gaseous CHF2CN, name: difluoroacetonitrile / binary-encounter-Bethe (BEB) theory on Hartree-Fock orbitals with an ωB97M-V threshold (remark: not checked against measurements) / total ionization cross section at an incident electron energy of 200 eV: 5.66 Å² / total ionization cross section at an incident electron energy of 500 eV: 3.65 Å² / total ionization cross section at an incident electron energy of 1000 eV: 2.31 Å²
gaseous AlF3, name: aluminium trifluoride / binary-encounter-Bethe (BEB) theory on Hartree-Fock orbitals with an ωB97M-V threshold (remark: not checked against measurements; its ionization threshold is unsure) / total ionization cross section at an incident electron energy of 200 eV: 4.54 Å² / total ionization cross section at an incident electron energy of 500 eV: 3.03 Å² / total ionization cross section at an incident electron energy of 1000 eV: 1.94 Å²
gaseous TiF4(CO), name: carbonyltetrafluorotitanium / binary-encounter-Bethe (BEB) theory on Hartree-Fock orbitals with an ωB97M-V threshold (remark: not checked against measurements; its ionization threshold is unsure; Hartree-Fock's electronic state may differ from DFT's) / total ionization cross section at an incident electron energy of 200 eV: 8.07 Å² / total ionization cross section at an incident electron energy of 500 eV: 5.43 Å² / total ionization cross section at an incident electron energy of 1000 eV: 3.49 Å²
gaseous CF3OCH3, name: methyl trifluoromethyl ether / binary-encounter-Bethe (BEB) theory on Hartree-Fock orbitals with an ωB97M-V threshold (remark: not checked against measurements) / total ionization cross section at an incident electron energy of 200 eV: 7.23 Å² / total ionization cross section at an incident electron energy of 500 eV: 4.75 Å² / total ionization cross section at an incident electron energy of 1000 eV: 3.02 Å²